First-principles data

Compound  Space group  Method  Result  observed
monoclinic C7H6N4  P21/c  r2SCAN+rVV10  number of 2p electrons per carbon atom in filled states 2.8; normalized first moment of the occupied C 2p projected density of states about the VBM -4.67 eV; number of 1s electrons per hydrogen atom in filled states 0.7; normalized first moment of the occupied H 1s projected density of states about the VBM -5.85 eV; number of 2p electrons per nitrogen atom in filled states 3.2; normalized first moment of the occupied N 2p projected density of states about the VBM -4.83 eV  -
K3TlNp2S6  C2/m  r2SCAN+rVV10  net magnetic moment μ 0.00 μB/atom  -
KO2  C2/c  r2SCAN shifted to the HSE06 gap  index of refraction along c at a wavelength of 589 nm 1.39; refractive index at 589 nm normal to the bc plane 1.45; refractive index n along [010] at λ = 589 nm 1.76  KO2 (α, tetragonal, I4/mmm): refractive index 1.45
tetragonal CaLa2GeN  P4/mmm  r2SCAN meta-GGA  average atomic basin volume of calcium from Bader analysis 14.6 Å3; average atomic basin volume of lanthanum from Bader analysis 24.2 Å3; average atomic basin volume of germanium from Bader analysis 42.8 Å3; average atomic basin volume of nitrogen from Bader analysis 15.7 Å3  -
triclinic C30H24MnN4O8  P-1  r2SCAN+rVV10  B/G 2.34; longitudinal speed of sound 4.22 km s⁻¹; sound velocity vT (shear mode) 2.20 km s⁻¹; average elastic wave velocity vm 2.46 km s⁻¹; θD 345 K; glass limit of κ_lat 1.1 W/m-K  -
tetragonal CeAuGeH  P4/nmm  r2SCAN meta-GGA  volume per atom 17.2 Å³ per atom  -
tetragonal MoMnPd4  P4/mmm  r2SCAN meta-GGA  dNN(Mn–Pd) 2.68 angstrom; dNN(Mo–Pd) 2.74 angstrom  -
monoclinic Tl3Ce2NpSe6  C2/m  r2SCAN+rVV10  electron density-of-states effective mass 13 m₀; 300 K effective density of conduction-band states NC 1.1e+21 per cm³; energy separation to the next conduction band of the same spin 0.00 eV; energy separation to the opposite-spin conduction band minimum 0.39 eV; density of states effective mass of holes 17 m₀; Nv at 300 K 1.7e+21 per cm³  -
Y6BiAs3P2  C2/m  r2SCAN+rVV10  resistivity–mean free path product along the worst axis 99.2 ×10⁻¹⁶ Ω m²  -
tetragonal EuCo2P2  I4/mmm  r2SCAN meta-GGA  dNN(Co–P) 2.19 angstrom; dNN(Eu–P) 3.11 angstrom  -
hexagonal Ba2Pt7Ga12  P-6  r2SCAN meta-GGA  number of 4p electrons per gallium atom in filled states 2.1; centroid of the occupied Ga 4p PDOS (EF = 0) -4.00 eV  -
rhombohedral K6NpO6  R-3  r2SCAN+U  average QTAIM charge of K 0.81 e; average QTAIM charge of Np 2.74 e; average QTAIM charge of O -1.27 e  -